Calculated properties

Formula; Symmetry; Theory; ΔHf [eV per atom]
RbGdTe4; P4/nbm; r²SCAN; -1.10
YRhPd4Au2; P4/mmm; GGA-PBE; -0.36
Li3Ti2O5; Cm; r2SCAN+U; -2.87
Ag2Ba2Se3; R-3m; r2SCAN+rVV10; -1.42